DFT results

According to r²SCAN, TaGa2Al [I4/mmm, no. 139] (remark: doubtful) has a room-temperature resistivity of 33.6 micro-ohm cm.
At the GGA-PBEsol level, Ta2AlC [R3m, no. 160] shows a room-temperature resistivity of 13.1 micro-ohm cm. When Ta2AlC (P63/mmc) is measured, the resistivity is 25.6 μΩ cm (ceramic).